{"formula": "amorphous In-Zn oxide (In:Zn = 5:1)", "case": "In atom (bonded to 5 O; 2.83 Å from the defect) at interstitial H (charge -1; as a hydroxyl; nearest metals In at 2.6 Å, In at 2.8 Å, In at 2.8 Å, In at 2.8 Å and In at 2.8 Å)", "xc": "LAK on r2SCAN geometries", "remark": "such values missed their lab check, which had only other elements; a learned potential made the glass; it may ionize in a larger cell; metals trap two of the electrons, and in HSE06 such forms are almost never as stable as charge +1; includes a lasting rearrangement of the glass; the sign means little, as η is near 1", "nuclear quadrupole interaction constant C_Q(¹¹⁵In) [MHz]": -152}
{"formula": "amorphous In-Ga oxide (In:Ga = 3:1)", "case": "In atom (with a share of the trapped electrons; neighbours O at 2.06, 2.10, 2.24 and 2.32 Å; nearest metal In at 2.66 Å; 5.21 Å from the defect) at interstitial H (charge -1; as a hydroxyl; nearest metals In at 2.5 Å, In at 2.5 Å, In at 2.8 Å, In at 3.0 Å and In at 3.3 Å)", "xc": "LAK on r2SCAN geometries", "remark": "such values missed their lab check, which had only other elements; a learned potential made the glass; it may ionize in a larger cell; metals trap two of the electrons, and in HSE06 such forms are almost never as stable as charge +1; includes a lasting rearrangement of the glass", "nuclear quadrupole interaction constant C_Q(¹¹⁵In) [MHz]": 199, "asymmetry ηQ of the quadrupole coupling tensor": 0.47}
{"formula": "a-In–Ga–Zn–O with cation ratio In:Ga:Zn = 3:1:1", "case": "In atom (bonded to 5 O and 1 H; to 6 O without the defect; 2.01 Å from the defect) at an O vacancy holding one H (charge +1; as H on metal; the missing O was bonded to 3 In and 1 Zn; nearest metals In at 2.1 Å, In at 2.2 Å, Zn at 2.6 Å, In at 2.7 Å and Zn at 2.9 Å)", "xc": "r²SCAN", "remark": "such values missed their lab check, which had only other elements; a learned potential made the glass", "nuclear quadrupole interaction constant C_Q(¹¹⁵In) [MHz]": -112, "asymmetry ηQ of the quadrupole coupling tensor": 0.53}
{"formula": "amorphous indium gallium oxide with an atomic In:Ga ratio of 1:1", "case": "In atom (bonded to 5 O; 3.85 Å from the defect) at interstitial H (charge -1; as H on metal; nearest metals In at 1.8 Å, In at 2.2 Å, In at 2.5 Å, Ga at 3.0 Å and Ga at 3.2 Å)", "xc": "HSE06 on r2SCAN geometries", "remark": "such values missed their lab check, which had only other elements; a learned potential made the glass; usually not the lowest form at this charge; the sign means little, as η is near 1", "nuclear quadrupole interaction constant C_Q(¹¹⁵In) [MHz]": 101}